First-principles data

Calculations on the reaction MoCl5 → MoCl4* + Cl* at a full inhibitor layer of (dimethylamino)trimethylsilane (bound by SiMe3(NMe2) + F* → C2H6N* + SiC3H9F; 2.5 per nm²) on F-terminated amorphous HfO₂ (6.7 F nm⁻²) (A = 1.19 nm², P = 10 Pa) with transition-state theory on rev-vdW-DF2//r²SCAN+rVV10 (remark: not checked against measurements; one patch of a glass that a learned potential made; the slab has a lower form; with estimated vibrations) yield a log10 of the rate constant of the reaction from the adsorbed state in s⁻¹ (400 °C) of 4.4.
With r²SCAN+rVV10, we obtain for the reaction O-H* + Si(NCO)4 → O-Si(NCO)3* + HNCO on methylated amorphous SiO2 (a model of SiOCH), with 2.8 Si-CH3 and 1.4 OH per nm² (1.45 nm² cell) (remark: one patch of a glass that a learned potential made; the slab may have a lower form) a length of the new Si-O bond in the product of 1.61 Å.
Calculations on the reaction Hf(MeCp)2Me(OMe) → Hf(MeCp)2(OMe)* + Me* (Hf(MeCp)2Me(OMe) = methoxo(methyl)bis(methylcyclopentadienyl)hafnium) at a full inhibitor layer of aniline (bound by aniline → C6H6N* + ½ H2; 2.7 per nm²) on bare tungsten(110) (A = 1.48 nm², P = 10 Pa) with transition-state theory on r²SCAN+rVV10 (remark: not checked against measurements; a product has no bond to the surface, and might desorb; from a constrained structure, not a true saddle; its electronic state is in doubt; the product can fall back, so it assumes a further step that takes 1 s; with estimated vibrations) yield a log10 of the net rate per site in s⁻¹, ignoring competing reactions (150 °C) of -41.7, a log10 of the net rate per site in s⁻¹, ignoring competing reactions (250 °C) of -37.0 and a log10 of the net rate per site in s⁻¹, ignoring competing reactions (350 °C) of -33.8.
With transition-state theory on r²SCAN+rVV10, we obtain for bis(ethylbenzene)molybdenum adsorbed on Cl-capped silicon (100)-(2×1) surface, one Cl on each atom of the dimers (1.18 nm² surface unit cell) (remark: not checked against measurements; a structure isn't fully relaxed; an electron probably moves on adsorption) a Arrhenius activation energy of molecular desorption (250 °C) of 1.01 eV, a log10 of the prefactor of molecular desorption in s⁻¹ (250 °C) of 18.1, a log10 of the rate constant of molecular desorption in s⁻¹ (150 °C) of 6.1, a log10 of the rate constant of molecular desorption in s⁻¹ (250 °C) of 8.4, a log10 of the rate constant of molecular desorption in s⁻¹ (350 °C) of 9.9 and a log10 of the rate constant of molecular desorption in s⁻¹ (450 °C) of 11.0.
Calculations on the reaction [C6H5N]H* + ZnEt2 → [C6H5N]ZnEt* + C2H6 (ZnEt2 = diethylzinc) at a full inhibitor layer of aniline (bound by aniline → C6H6N* + ½ H2; 4.5 per nm²), less one molecule per cell, on bare TiN(100) slab (A = 1.78 nm², P = 10 Pa) with transition-state theory on r²SCAN+rVV10 (remark: not checked against measurements; its electronic state is in doubt; with estimated vibrations) yield a log10 of the rate constant of desorption of the gaseous product in s⁻¹ (250 °C) of 11.3.
With optB88-vdW//r²SCAN+rVV10, we obtain for the reaction MoO2Cl2 → MoO2Cl* + Cl* at a full inhibitor layer of butanethiol (bound by BuSH → C4H9S* + ½ H2; 5.0 per nm²), less one molecule per cell, on Mo(110), with half a layer of O in threefold hollows (2×1) (1.82 nm² cell) (remark: not checked against measurements; from a constrained structure, not a true saddle; the reference layer relaxed to a lower form; the top may be a constrained point on the way into the layer) a transition-state energy (relative to the separated reactants) of -0.28 eV and a shift of the transition-state energy by the inhibitor (inhibited less uninhibited surface, each at its best site) of 1.46 eV.
Calculations on the reaction N-H* + HfCl4 → N-HfCl3* + HCl at a full inhibitor layer of octylphosphonic acid (bound by OctPO3H2 + NH2* → PC8H18O3* + NH3; 4.3 per nm²) on amorphous Si₃N₄ with surface densities of 4.3 NH₂ and 4.3 NH per nm² (A = 1.16 nm², P = 10 Pa) with transition-state theory on rev-vdW-DF2//r²SCAN+rVV10 (remark: not checked against measurements; from a constrained structure, not a true saddle; its edge-sharing tetrahedra may be unusually reactive; one patch of a glass that a learned potential made; the slab has a lower form; with estimated vibrations) yield a log10 of the rate constant of the reaction from the adsorbed state in s⁻¹ (250 °C) of -25.6.
Calculations on tetrakis(dimethylamido)hafnium adsorbed on a full inhibitor layer of p-toluidine (bound by toluidine → C7H8N* + ½ H2; 1.9 per nm²) on bare Ru(0001) (1.57 nm² cell, gas at 10 Pa) with transition-state theory on rev-vdW-DF2//r²SCAN+rVV10 (remark: not checked against measurements; with estimated vibrations) yield a log10 of the equilibrium fractional coverage by the intact molecule, ignoring reactions (250 °C) of -9.2.
With transition-state theory on r²SCAN+rVV10, we obtain for the reaction Ru(chd)(CO)3 → Ru(chd)(CO)2* + CO* (Ru(chd)(CO)3 = tricarbonyl(1,3-cyclohexadiene)ruthenium) at a full inhibitor layer of butanethiol (bound by BuSH → C4H9S* + ½ H2; 6.1 per nm²) on bare copper(111) (A = 1.48 nm², P = 10 Pa) (remark: not checked against measurements; a surface atom is drawn up, over an unknown barrier; from a constrained structure, not a true saddle; the final products' energy is unknown; with estimated vibrations) a log10 of the net rate per site in s⁻¹, ignoring competing reactions (150 °C) of -52.8, a log10 of the net rate per site in s⁻¹, ignoring competing reactions (250 °C) of -43.0 and a log10 of the net rate per site in s⁻¹, ignoring competing reactions (350 °C) of -36.4.
With HSE06-D3(BJ)//r²SCAN+rVV10, we obtain for the reaction MoO2Cl* + H2 → MoHO2* + HCl on wurtzite CoO(0001) with 5.7 bridging OH per nm² (a model of cobalt's native oxide), carrying the product of MoO2Cl2 → MoO2Cl* + Cl* (1.40 nm² surface unit cell) (remark: not checked against measurements) an activation barrier (from the adsorbed state) of 1.04 eV, a transition-state energy (relative to the separated reactants) of 1.19 eV, a reaction energy (from the separated reactants to the adsorbed products) of 0.95 eV, a reaction energy (from the separated reactants to the separated products) of 1.16 eV and a desorption energy of the gaseous product of 0.21 eV.
Calculations on the reaction MoH2(C5H5)* + H2 → MoH3(C5H5)* + H* (with that H on an atom that held the fragment) on amorphous Al2O3 with 7.2 OH per nm², carrying the product of O-H* + MoCp2H2 → O-MoH2(C5H5)* + CpH (1.11 nm² surface unit cell) with ωB97M-V//r²SCAN+rVV10 (remark: not checked against measurements; one patch of a glass that a learned potential made; the slab has a lower form) yield an activation barrier (from the adsorbed state) of 1.21 eV, a transition-state energy (relative to the separated reactants) of 1.08 eV and a reaction energy (from the separated reactants to the adsorbed products) of 0.40 eV.
Calculations on the reaction Si-H* + Si3H8 → Si-SiH(SiH3)2* + H2 on H-terminated Si₀.₅Ge₀.₅(100)-(2×1) (one H per dimer atom) (1.22 nm² surface unit cell) with optB88-vdW//r²SCAN+rVV10 (remark: not checked against measurements; one random arrangement of the alloy) yield a reaction energy (from the separated reactants to the adsorbed products) of -0.71 eV, a reaction energy (from the separated reactants to the separated products) of -0.62 eV and a desorption energy of the gaseous product of 0.09 eV.